Relaxed structures from a DFT study of a Ge dangling bond (backed by two Ge and one O) near the interface of SiO2 on Ge(001)

They can include metastable forms and reference structures, such as a clean host or a free molecule. Learned potentials proposed many of the starting structures, and made any amorphous part.

A reaction's end (Ge96H6NO71Si30, net moment 1 μB), relaxed in r2SCAN:
204
Lattice="11.3532 0 0 0 11.3532 0 -0.0758 -0.4005 28.642" pbc="T T T"
O 0.004 5.686 0.353
O 5.662 11.211 0.36
Ge 9.854 10.105 0.634
Ge 6.959 6.857 0.793
Ge 10.29 4.366 0.865
Ge 6.716 1.107 1.045
Ge 3.667 3.685 1.042
Ge 4.533 10.039 1.045
Ge 2.027 1.843 1.105
Ge 1.153 6.778 1.146
Ge 8.449 5.45 2.144
Ge 11.188 8.566 2.147
Ge 0.068 2.729 2.282
Ge 5.673 8.324 2.305
Ge 8.457 11.259 2.265
Ge 5.478 2.717 2.358
Ge 2.724 5.452 2.426
Ge 2.876 11.282 2.365
Ge 9.914 1.316 3.644
Ge 7.041 4.101 3.648
Ge 9.833 7.008 3.57
Ge 1.347 9.827 3.635
Ge 4.207 6.929 3.699
Ge 7.112 9.762 3.708
Ge 4.24 1.259 3.874
Ge 1.332 4.101 3.871
Ge 8.469 2.703 5.076
Ge 5.65 5.528 5.101
Ge 11.234 5.606 5.098
Ge 8.491 8.346 5.121
Ge 2.76 8.381 5.064
Ge 11.31 11.235 5.087
Ge 2.782 2.678 5.229
Ge 5.684 11.165 5.167
Ge 7.087 1.273 6.54
Ge 9.845 4.155 6.508
Ge 7.047 6.948 6.529
Ge 1.35 6.98 6.521
Ge 4.186 9.768 6.52
Ge 9.905 9.793 6.514
Ge 1.342 1.261 6.574
Ge 4.231 4.126 6.554
Ge 11.272 2.726 7.918
Ge 2.781 5.547 7.932
Ge 5.608 8.351 7.924
Ge 8.482 11.197 7.944
Ge 5.641 2.689 7.951
Ge 8.447 5.538 7.96
Ge 11.308 8.394 7.96
Ge 2.78 11.193 7.953
Ge 9.88 1.296 9.333
Ge 1.361 4.112 9.344
Ge 7.021 9.775 9.338
Ge 4.212 1.259 9.36
Ge 7.043 4.112 9.375
Ge 4.207 6.949 9.359
Ge 9.877 6.96 9.369
Ge 1.363 9.807 9.391
Ge 11.283 -0.091 10.768
Ge 2.774 2.676 10.761
Ge 8.45 2.666 10.762
Ge 5.617 5.524 10.781
Ge 11.306 5.53 10.768
Ge 2.803 8.38 10.762
Ge 8.429 8.377 10.771
Ge 5.622 11.181 10.782
Ge 7.065 1.229 12.197
Ge 1.347 1.292 12.222
Ge 4.207 4.076 12.171
Ge 9.877 4.074 12.153
Ge 1.401 6.959 12.151
Ge 7.019 6.956 12.211
Ge 4.189 9.786 12.226
Ge 9.811 9.877 12.152
Ge 11.289 8.46 13.428
Ge 8.447 5.471 13.547
Ge 2.722 -0.168 13.645
Ge 5.603 2.597 13.569
Ge 11.306 2.744 13.638
Ge 2.838 5.538 13.562
Ge 8.478 -0.102 13.729
Ge 5.602 8.376 13.662
Ge 9.94 6.963 14.758
Ge 7.021 4.019 14.942
Ge 4.148 1.234 15.04
Ge 1.355 4.237 15.014
Ge 1.337 9.695 15.034
Ge 4.173 6.961 15.073
Ge 6.993 9.786 15.117
Ge 10.18 1.449 15.429
Ge 0.375 6.175 16.184
Ge 8.663 8.378 16.221
Ge 2.998 2.979 16.287
Ge 5.457 5.266 16.302
Ge 2.251 7.828 16.294
H 0.001 1.983 16.384
Ge 5.497 -0.176 16.515
Ge 8.636 2.995 16.451
Ge 11.001 10.731 16.521
N 9.79 4.404 16.74
O 4.184 4.173 16.852
O 9.891 9.432 16.907
H 9.292 5.149 17.225
O 6.56 0.925 17.395
H 10.449 4.042 17.427
O 8.232 7.457 17.664
H 2.542 8.219 17.742
O 6.388 5.583 17.797
O 11.089 6.387 17.85
O 4.567 10.362 17.813
O 2.417 2.35 17.852
O 5.683 8.025 18.1
O -0.037 -0.138 18.205
O 8.244 2.661 18.164
Si 6.894 6.991 18.426
Si 6.933 1.868 18.658
O 1.164 4.478 18.752
Si 5.16 9.322 18.912
O 5.745 2.884 19.018
Si 2.194 3.296 19.139
Si 0.213 5.697 19.223
O 8.961 10.563 19.375
Si 10.569 10.69 19.546
O 3.52 4.046 19.642
O 6.428 9.918 19.692
O 7.213 1.034 20.007
O 7.257 6.97 20.023
O 4.054 8.853 19.975
O 11.088 9.215 19.952
Si 5.002 3.734 20.149
O 10.353 5.053 20.076
O 0.96 6.859 20.061
Si 7.618 10.842 20.221
O 1.665 2.415 20.389
O 5.608 5.171 20.478
O 10.889 0.384 20.735
Si 0.552 8.203 20.869
O 9.624 2.674 21.112
Si 6.884 5.853 21.15
Si 9.598 4.286 21.281
O 8.07 4.774 21.282
Si 3.437 8.404 21.393
O 1.903 8.919 21.409
O 3.408 6.783 21.537
O 5.002 2.957 21.569
Si 10.451 1.472 21.838
O 7.827 10.572 21.794
Si 1.624 2.91 21.937
O 1.692 4.558 21.866
O 11.063 7.705 22.164
Si 2.68 5.704 22.511
O 0.348 2.179 22.574
O 6.49 6.383 22.64
O 4.269 9.093 22.597
O 10.325 4.632 22.694
O 2.846 2.446 22.872
O 9.64 0.697 23.003
Si 4.229 3.278 22.956
Si 8.175 0.049 23.14
O 3.874 4.846 23.204
O 7.165 1.288 23.369
O 1.772 6.586 23.522
O 4.843 0.164 23.578
Si 0.365 7.401 23.619
Si 4.377 10.013 23.925
O 8.335 5.344 24.124
Si 5.805 1.28 24.232
O 5.131 2.741 24.159
Si 9.92 5.137 24.171
Si 7.07 6.32 24.164
O 0.607 8.837 24.3
O 8.006 10.377 24.377
O 10.686 6.523 24.485
O 7.547 7.809 24.539
O 2.92 10.148 24.593
O 5.521 9.413 24.914
Si 7.122 9.248 25.124
Si 1.651 9.492 25.325
O 10.232 4.099 25.374
O 6.144 5.726 25.378
O 6.109 1.002 25.804
O 8.312 2.427 26.053
O 0.839 10.583 26.212
O 2.229 8.309 26.266
Si 9.221 3.671 26.568
H 9.676 7.91 26.628
O 7.533 9.276 26.699
Si 6.895 2.05 26.76
O 6.032 3.438 26.848
Si 6.558 4.977 26.778
O 8.191 4.905 26.914
Si 8.682 8.496 27.551
Si 0.842 10.856 27.811
O 9.972 3.226 27.92
Si 2.469 8.345 27.855
O 1.708 0.84 28.077
O 5.961 5.759 28.075
O 7.237 1.463 28.21
H 3.94 3.634 28.247
O 3.975 8.803 28.198
O 2.108 6.903 28.448
O 1.486 9.501 28.488
O 10.774 -0.322 28.561
O 8.09 7.404 28.567

A reaction's end (Ge96H6NO71Si30, net moment 1 μB), relaxed in r2SCAN:
204
Lattice="11.3532 0 0 0 11.3532 0 -0.0758 -0.4005 28.642" pbc="T T T"
O 11.334 5.684 0.36
O 5.636 11.205 0.368
Ge 9.831 10.11 0.612
Ge 6.927 6.864 0.792
Ge 10.269 4.366 0.879
Ge 6.698 1.103 1.035
Ge 3.651 3.69 1.036
Ge 2.006 1.849 1.102
Ge 1.134 6.787 1.127
Ge 4.51 10.035 1.057
Ge 8.43 5.465 2.148
Ge 11.167 8.572 2.139
Ge 0.052 2.731 2.295
Ge 5.653 8.324 2.323
Ge 8.442 11.258 2.259
Ge 5.465 2.723 2.35
Ge 2.709 5.464 2.415
Ge 2.853 11.289 2.369
Ge 9.892 1.317 3.646
Ge 7.022 4.109 3.646
Ge 9.816 7.018 3.57
Ge 1.324 9.832 3.632
Ge 4.183 6.932 3.707
Ge 7.097 9.768 3.71
Ge 4.226 1.268 3.869
Ge 1.32 4.114 3.869
Ge 8.45 2.71 5.08
Ge 5.631 5.532 5.109
Ge 11.216 5.614 5.105
Ge 2.736 8.389 5.072
Ge 8.476 8.354 5.131
Ge 11.292 11.239 5.094
Ge 2.773 2.69 5.233
Ge 5.668 11.174 5.172
Ge 7.071 1.282 6.546
Ge 9.828 4.16 6.513
Ge 1.33 6.985 6.529
Ge 7.029 6.954 6.533
Ge 4.168 9.777 6.52
Ge 9.892 9.797 6.524
Ge 1.328 1.27 6.572
Ge 4.22 4.132 6.567
Ge 11.262 2.734 7.929
Ge 2.765 5.554 7.947
Ge 5.591 8.364 7.934
Ge 5.631 2.696 7.974
Ge 8.43 5.545 7.972
Ge 11.29 8.395 7.982
Ge 2.762 11.2 7.963
Ge 8.472 11.208 7.957
Ge 9.877 1.302 9.347
Ge 7.009 9.788 9.341
Ge 4.187 1.268 9.369
Ge 1.346 4.12 9.359
Ge 7.037 4.121 9.397
Ge 4.187 6.963 9.366
Ge 9.857 6.96 9.388
Ge 1.347 9.812 9.401
Ge 11.277 -0.088 10.8
Ge 2.753 2.68 10.791
Ge 8.468 2.684 10.792
Ge 5.594 5.538 10.797
Ge 11.291 5.53 10.798
Ge 2.784 8.388 10.789
Ge 8.413 8.391 10.792
Ge 5.609 11.2 10.789
Ge 7.052 1.247 12.185
Ge 4.191 4.088 12.185
Ge 9.902 4.072 12.211
Ge 1.369 6.974 12.177
Ge 6.994 6.971 12.221
Ge 4.18 9.805 12.225
Ge 9.803 9.873 12.171
Ge 1.335 1.292 12.265
Ge 11.268 8.47 13.5
Ge 5.655 2.67 13.588
Ge 2.794 5.526 13.59
Ge 8.413 5.469 13.557
Ge 2.746 -0.157 13.68
Ge 8.435 -0.097 13.724
Ge 5.563 8.389 13.683
Ge 11.254 2.655 13.75
Ge 9.894 6.945 14.796
Ge 4.209 1.286 15.013
Ge 7.151 3.966 15.028
Ge 1.34 4.194 15.059
Ge 4.14 6.957 15.081
Ge 1.322 9.749 15.078
Ge 6.963 9.805 15.114
Ge 9.71 1.389 15.264
Ge 0.361 6.163 16.201
Ge 8.65 8.43 16.249
Ge 3.1 3.023 16.307
Ge 5.546 5.302 16.272
Ge 2.223 7.848 16.337
Ge 5.558 -0.078 16.532
Ge 10.945 10.897 16.453
Ge 9.03 3.465 16.657
O 4.242 4.261 16.838
O 9.938 9.496 16.773
O 6.684 0.979 17.385
H -0.013 2.963 17.588
O 6.479 5.705 17.74
O 2.584 2.323 17.828
O 10.861 6.08 17.768
O 8.226 7.713 17.795
H 2.515 8.19 17.795
O 4.581 10.457 17.792
O 5.637 8.091 18.125
O -0.026 -0.186 18.2
O 8.362 2.782 18.196
H 0.234 1.561 18.416
N 0.208 2.578 18.503
Si 6.889 7.101 18.452
Si 7.033 1.975 18.621
O 1.435 4.736 18.779
Si 5.13 9.409 18.91
O 5.814 2.958 18.953
H 10.779 2.807 19.111
Si 2.036 3.233 19.097
Si 0.212 5.684 19.174
O 8.918 10.646 19.28
Si 10.511 10.727 19.543
O 3.482 3.87 19.648
O 6.385 10.018 19.701
O 0.811 7.001 19.883
O 7.261 1.135 19.987
O 4.002 8.954 19.958
Si 4.974 3.698 20.106
O 10.475 4.942 20.113
O 7.19 7.021 20.057
O 10.929 9.274 20.069
Si 7.606 10.931 20.181
O 5.585 5.149 20.444
O 1.694 2.4 20.475
O 10.851 0.47 20.685
Si 0.479 8.233 20.859
Si 6.846 5.844 21.13
O 9.608 2.69 21.189
O 8.105 4.839 21.243
Si 9.614 4.307 21.321
Si 3.378 8.456 21.357
O 1.839 8.957 21.361
O 3.351 6.831 21.48
O 5.058 2.939 21.551
O 7.87 10.624 21.741
Si 10.472 1.492 21.879
O 1.686 4.587 21.913
Si 1.652 2.936 21.987
O 11.094 7.63 22.171
Si 2.706 5.73 22.496
O 0.368 2.192 22.624
O 6.465 6.332 22.642
O 4.199 9.132 22.58
O 10.324 4.656 22.735
O 2.883 2.5 22.927
Si 4.283 3.309 22.923
O 9.684 0.667 23.026
Si 8.199 0.051 23.118
O 3.94 4.888 23.135
O 7.203 1.298 23.358
O 4.855 0.201 23.538
O 1.836 6.611 23.552
Si 0.411 7.393 23.63
Si 4.352 10.063 23.895
O 5.191 2.784 24.135
Si 5.829 1.306 24.199
Si 9.932 5.166 24.21
O 8.348 5.381 24.159
Si 7.046 6.308 24.161
O 0.626 8.855 24.272
O 7.993 10.359 24.331
O 10.737 6.531 24.524
O 7.488 7.809 24.526
O 2.907 10.227 24.587
O 5.49 9.446 24.883
Si 7.086 9.259 25.092
Si 1.649 9.531 25.304
O 10.228 4.123 25.415
O 6.131 5.706 25.383
O 6.11 1.008 25.775
O 8.302 2.439 26.056
O 2.246 8.355 26.245
O 0.812 10.598 26.202
Si 9.206 3.679 26.588
H 9.62 7.888 26.618
Si 6.884 2.044 26.749
O 7.503 9.298 26.67
Si 6.538 4.968 26.787
O 6.018 3.429 26.866
O 8.17 4.906 26.946
Si 8.636 8.508 27.53
Si 2.45 8.357 27.838
Si 0.822 10.868 27.8
O 9.943 3.216 27.943
O 1.685 0.854 28.073
O 5.932 5.753 28.081
O 7.224 1.434 28.192
H 3.917 3.636 28.239
O 3.957 8.778 28.223
O 2.05 6.911 28.401
O 1.475 9.517 28.475
O 10.756 -0.315 28.555
O 8.027 7.453 28.574

A reaction's end (Ge96H6NO71Si30, net moment 1 μB), relaxed in r2SCAN:
204
Lattice="11.3532 0 0 0 11.3532 0 -0.0758 -0.4005 28.642" pbc="T T T"
O 0.002 5.695 0.353
O 5.661 11.22 0.359
Ge 9.852 10.114 0.631
Ge 6.957 6.865 0.793
Ge 10.288 4.374 0.864
Ge 6.714 1.116 1.045
Ge 3.665 3.692 1.042
Ge 4.532 10.048 1.044
Ge 2.025 1.851 1.105
Ge 1.151 6.786 1.146
Ge 8.447 5.458 2.144
Ge 11.186 8.574 2.146
Ge 0.066 2.738 2.281
Ge 5.672 8.332 2.305
Ge 8.456 11.267 2.263
Ge 5.476 2.725 2.359
Ge 2.722 5.461 2.426
Ge 2.874 11.291 2.365
Ge 9.912 1.325 3.644
Ge 7.039 4.109 3.648
Ge 9.831 7.017 3.569
Ge 1.345 9.835 3.634
Ge 4.205 6.938 3.698
Ge 7.111 9.771 3.708
Ge 4.238 1.267 3.874
Ge 1.33 4.109 3.871
Ge 8.467 2.711 5.076
Ge 5.649 5.537 5.101
Ge 11.232 5.615 5.098
Ge 2.758 8.39 5.063
Ge 8.489 8.354 5.121
Ge 11.309 11.243 5.086
Ge 2.78 2.686 5.229
Ge 5.683 11.174 5.166
Ge 7.086 1.282 6.539
Ge 9.844 4.164 6.507
Ge 1.348 6.988 6.52
Ge 7.045 6.957 6.529
Ge 4.184 9.777 6.519
Ge 9.904 9.802 6.514
Ge 1.34 1.27 6.574
Ge 4.229 4.135 6.553
Ge 11.271 2.736 7.918
Ge 2.779 5.556 7.932
Ge 5.606 8.361 7.924
Ge 8.481 11.206 7.944
Ge 5.64 2.698 7.951
Ge 8.445 5.547 7.96
Ge 11.307 8.403 7.959
Ge 2.778 11.202 7.952
Ge 9.879 1.306 9.333
Ge 1.359 4.122 9.344
Ge 7.02 9.784 9.337
Ge 4.21 1.268 9.359
Ge 7.042 4.122 9.375
Ge 4.205 6.958 9.358
Ge 9.876 6.969 9.369
Ge 1.361 9.816 9.391
Ge 11.281 -0.082 10.768
Ge 2.772 2.685 10.76
Ge 8.449 2.675 10.761
Ge 5.615 5.533 10.78
Ge 11.305 5.539 10.768
Ge 2.802 8.39 10.761
Ge 8.428 8.387 10.771
Ge 5.62 11.19 10.781
Ge 7.063 1.238 12.196
Ge 1.347 1.3 12.221
Ge 4.204 4.086 12.171
Ge 9.876 4.083 12.153
Ge 1.4 6.97 12.151
Ge 7.019 6.965 12.21
Ge 4.188 9.795 12.226
Ge 9.809 9.887 12.152
Ge 11.289 8.471 13.428
Ge 8.446 5.481 13.547
Ge 2.721 -0.158 13.646
Ge 5.601 2.607 13.567
Ge 11.308 2.754 13.637
Ge 2.838 5.55 13.563
Ge 8.476 -0.091 13.729
Ge 5.601 8.386 13.66
Ge 9.94 6.974 14.756
Ge 7.019 4.029 14.94
Ge 4.149 1.244 15.04
Ge 1.355 4.248 15.015
Ge 1.336 9.706 15.034
Ge 4.172 6.972 15.074
Ge 6.991 9.795 15.115
Ge 10.187 1.466 15.435
Ge 0.374 6.186 16.184
Ge 8.662 8.389 16.218
Ge 3 2.99 16.287
Ge 5.457 5.277 16.3
Ge 2.25 7.839 16.295
H 0.007 2.001 16.391
Ge 5.498 -0.167 16.516
Ge 8.635 3.01 16.45
Ge 11.001 10.744 16.521
N 9.784 4.423 16.741
O 4.185 4.183 16.854
O 9.887 9.448 16.902
H 9.283 5.164 17.229
O 6.566 0.93 17.395
H 10.444 4.061 17.425
O 8.236 7.466 17.662
H 2.54 8.23 17.743
O 6.39 5.594 17.794
O 4.567 10.372 17.814
O 2.421 2.357 17.851
O 11.092 6.398 17.851
O 5.69 8.04 18.096
O -0.042 -0.127 18.206
O 8.242 2.675 18.163
Si 6.898 7.002 18.424
Si 6.936 1.875 18.657
O 1.168 4.487 18.748
Si 5.16 9.331 18.912
O 5.742 2.885 19.019
Si 2.195 3.303 19.137
Si 0.218 5.705 19.223
O 8.96 10.559 19.378
Si 10.567 10.694 19.547
O 3.521 4.05 19.646
O 6.421 9.931 19.7
O 11.095 9.221 19.947
O 7.223 1.043 20.006
O 7.259 6.979 20.021
O 4.053 8.851 19.971
Si 5.005 3.74 20.149
O 10.358 5.058 20.074
O 0.964 6.864 20.063
Si 7.619 10.849 20.224
O 1.662 2.422 20.386
O 5.612 5.177 20.471
O 10.885 0.387 20.738
Si 0.556 8.21 20.868
O 9.626 2.68 21.111
Si 6.886 5.86 21.146
Si 9.601 4.293 21.279
O 8.073 4.782 21.278
Si 3.439 8.409 21.392
O 1.905 8.926 21.41
O 3.41 6.789 21.539
O 5.009 2.968 21.572
Si 10.451 1.479 21.839
O 7.828 10.582 21.798
Si 1.624 2.917 21.935
O 1.692 4.564 21.866
O 11.064 7.714 22.162
Si 2.679 5.71 22.511
O 0.35 2.184 22.573
O 6.49 6.388 22.636
O 4.274 9.102 22.592
O 10.327 4.638 22.692
O 2.848 2.451 22.867
O 9.64 0.708 23.006
Si 4.23 3.285 22.956
Si 8.175 0.058 23.144
O 3.873 4.852 23.206
O 7.164 1.297 23.372
O 1.77 6.593 23.521
O 4.843 0.171 23.58
Si 0.364 7.409 23.617
Si 4.378 10.018 23.922
O 8.334 5.349 24.121
Si 5.804 1.287 24.235
O 5.128 2.747 24.162
Si 9.92 5.144 24.169
Si 7.07 6.327 24.16
O 0.605 8.843 24.301
O 8.006 10.386 24.38
O 10.684 6.531 24.482
O 7.549 7.816 24.532
O 2.921 10.15 24.587
O 5.522 9.418 24.912
Si 7.122 9.253 25.122
Si 1.651 9.498 25.323
O 10.232 4.107 25.373
O 6.144 5.735 25.375
O 6.108 1.01 25.807
O 8.311 2.436 26.053
O 0.842 10.591 26.21
O 2.228 8.315 26.265
Si 9.221 3.68 26.567
H 9.676 7.911 26.628
O 7.532 9.276 26.698
Si 6.894 2.059 26.76
O 6.032 3.448 26.846
Si 6.558 4.987 26.776
O 8.191 4.914 26.912
Si 8.682 8.5 27.551
Si 0.841 10.864 27.809
O 9.971 3.235 27.919
Si 2.468 8.353 27.855
O 1.707 0.848 28.076
O 5.96 5.769 28.071
O 7.236 1.474 28.211
H 3.94 3.642 28.248
O 3.973 8.812 28.197
O 2.108 6.911 28.448
O 1.484 9.509 28.486
O 10.772 -0.314 28.556
O 8.092 7.411 28.57

A reaction's end (Ge96H6NO71Si30, net moment 1 μB), relaxed in r2SCAN:
204
Lattice="11.3532 0 0 0 11.3532 0 -0.0758 -0.4005 28.642" pbc="T T T"
O 11.334 5.682 0.362
O 5.636 11.203 0.37
Ge 9.831 10.107 0.613
Ge 6.927 6.861 0.794
Ge 10.27 4.364 0.881
Ge 6.698 1.101 1.037
Ge 3.651 3.688 1.038
Ge 2.006 1.847 1.104
Ge 1.134 6.786 1.127
Ge 4.51 10.032 1.06
Ge 8.43 5.462 2.149
Ge 11.167 8.57 2.14
Ge 0.053 2.729 2.296
Ge 5.653 8.321 2.325
Ge 8.442 11.255 2.261
Ge 5.465 2.72 2.352
Ge 2.709 5.462 2.416
Ge 2.853 11.287 2.37
Ge 9.892 1.315 3.648
Ge 7.022 4.107 3.648
Ge 9.816 7.016 3.571
Ge 1.324 9.83 3.634
Ge 4.183 6.93 3.708
Ge 7.098 9.766 3.712
Ge 4.226 1.266 3.87
Ge 1.32 4.112 3.87
Ge 8.45 2.707 5.082
Ge 5.631 5.529 5.111
Ge 11.216 5.612 5.106
Ge 2.736 8.386 5.073
Ge 8.476 8.352 5.133
Ge 11.292 11.236 5.096
Ge 2.773 2.688 5.234
Ge 5.669 11.172 5.173
Ge 7.071 1.279 6.548
Ge 9.828 4.157 6.514
Ge 1.33 6.983 6.53
Ge 7.029 6.952 6.534
Ge 4.168 9.774 6.522
Ge 9.892 9.795 6.526
Ge 1.329 1.268 6.573
Ge 4.22 4.13 6.568
Ge 11.262 2.731 7.93
Ge 2.765 5.552 7.949
Ge 5.591 8.361 7.936
Ge 5.631 2.693 7.975
Ge 8.43 5.543 7.973
Ge 11.29 8.392 7.983
Ge 2.762 11.198 7.964
Ge 8.472 11.205 7.959
Ge 9.877 1.299 9.348
Ge 7.009 9.785 9.342
Ge 4.187 1.266 9.37
Ge 1.346 4.118 9.36
Ge 7.037 4.118 9.399
Ge 4.187 6.96 9.367
Ge 9.857 6.957 9.389
Ge 1.347 9.809 9.402
Ge 11.277 -0.091 10.801
Ge 2.753 2.678 10.792
Ge 8.468 2.681 10.793
Ge 5.594 5.536 10.798
Ge 11.292 5.527 10.799
Ge 2.784 8.386 10.791
Ge 8.413 8.388 10.793
Ge 5.609 11.198 10.79
Ge 7.053 1.244 12.186
Ge 4.191 4.085 12.186
Ge 9.903 4.069 12.213
Ge 1.369 6.971 12.178
Ge 6.995 6.967 12.223
Ge 4.18 9.802 12.226
Ge 9.804 9.869 12.173
Ge 1.336 1.29 12.266
Ge 11.269 8.466 13.501
Ge 5.656 2.667 13.589
Ge 2.795 5.523 13.591
Ge 8.414 5.466 13.558
Ge 2.746 -0.16 13.681
Ge 8.436 -0.1 13.725
Ge 5.563 8.386 13.683
Ge 11.255 2.653 13.751
Ge 9.895 6.941 14.798
Ge 4.21 1.283 15.015
Ge 7.153 3.962 15.029
Ge 1.341 4.191 15.062
Ge 4.142 6.954 15.082
Ge 1.323 9.746 15.079
Ge 6.965 9.801 15.114
Ge 9.711 1.386 15.264
Ge 0.363 6.16 16.204
Ge 8.651 8.427 16.249
Ge 3.103 3.02 16.308
Ge 5.549 5.299 16.272
Ge 2.225 7.845 16.338
Ge 5.56 -0.082 16.533
Ge 10.947 10.895 16.454
Ge 9.032 3.462 16.66
O 4.244 4.258 16.839
O 9.938 9.494 16.772
O 6.685 0.975 17.386
H -0.008 2.96 17.592
O 6.483 5.7 17.74
O 2.586 2.319 17.829
O 10.863 6.079 17.771
O 8.227 7.71 17.796
H 2.518 8.187 17.796
O 4.584 10.451 17.793
O 5.638 8.085 18.128
O -0.023 -0.19 18.2
O 8.365 2.776 18.198
H 0.24 1.557 18.418
N 0.212 2.573 18.507
Si 6.892 7.097 18.453
Si 7.036 1.97 18.623
O 1.436 4.732 18.78
Si 5.132 9.405 18.911
O 5.818 2.955 18.955
H 10.784 2.801 19.116
Si 2.04 3.23 19.098
Si 0.214 5.681 19.177
O 8.921 10.642 19.283
Si 10.514 10.723 19.543
O 3.486 3.869 19.645
O 6.388 10.013 19.702
O 0.815 6.995 19.889
O 7.263 1.13 19.988
O 4.003 8.952 19.96
Si 4.977 3.696 20.107
O 10.476 4.938 20.114
O 7.196 7.016 20.058
O 10.935 9.27 20.067
Si 7.608 10.926 20.183
O 5.588 5.147 20.444
O 1.701 2.397 20.477
O 10.855 0.466 20.686
Si 0.481 8.229 20.862
Si 6.849 5.84 21.132
O 9.61 2.685 21.191
O 8.107 4.833 21.245
Si 9.616 4.302 21.323
Si 3.381 8.453 21.359
O 1.842 8.953 21.365
O 3.355 6.828 21.483
O 5.058 2.938 21.552
O 7.872 10.619 21.743
Si 10.476 1.488 21.88
O 1.69 4.583 21.914
Si 1.656 2.932 21.989
O 11.094 7.629 22.173
Si 2.708 5.728 22.497
O 0.371 2.188 22.624
O 6.468 6.329 22.643
O 4.203 9.13 22.581
O 10.327 4.652 22.737
O 2.885 2.498 22.932
Si 4.286 3.307 22.925
O 9.687 0.662 23.026
Si 8.202 0.047 23.119
O 3.942 4.886 23.138
O 7.206 1.294 23.359
O 4.858 0.199 23.539
O 1.838 6.609 23.552
Si 0.412 7.391 23.632
Si 4.354 10.061 23.896
O 5.196 2.782 24.136
Si 5.832 1.304 24.2
Si 9.934 5.163 24.212
O 8.351 5.379 24.161
Si 7.048 6.305 24.163
O 0.628 8.852 24.274
O 7.995 10.356 24.334
O 10.739 6.528 24.525
O 7.488 7.807 24.527
O 2.908 10.226 24.586
O 5.491 9.445 24.886
Si 7.087 9.256 25.095
Si 1.651 9.531 25.305
O 10.23 4.12 25.417
O 6.133 5.703 25.384
O 6.112 1.006 25.776
O 8.304 2.437 26.057
O 2.249 8.355 26.246
O 0.814 10.597 26.202
Si 9.207 3.676 26.59
H 9.62 7.884 26.619
O 7.504 9.294 26.672
Si 6.886 2.041 26.75
Si 6.54 4.966 26.788
O 6.02 3.426 26.868
O 8.172 4.904 26.947
Si 8.637 8.504 27.532
Si 2.451 8.355 27.839
Si 0.822 10.867 27.8
O 9.944 3.213 27.945
O 1.684 0.853 28.075
O 5.933 5.751 28.082
O 7.225 1.431 28.194
H 3.918 3.634 28.241
O 3.957 8.775 28.225
O 2.049 6.91 28.4
O 1.476 9.516 28.475
O 10.756 -0.318 28.555
O 8.028 7.449 28.577
